r2SCAN meta-GGA gives WCr2RuRh6 (space group Amm2, No. 38) a V/N of 13.7 Å³ per atom. r2SCAN+D4 gives C6O2Cl4 (space group P21/c, No. 14) a D_calc of 2.04 g/cm³ and a ΔE vs. competing phases of 222 meV atom⁻¹.